Task: estimate the MACE-MPA-0 (machine-learned potential) result for SrPtGa6 in P4/mmm.
Answer: K0 63 GPa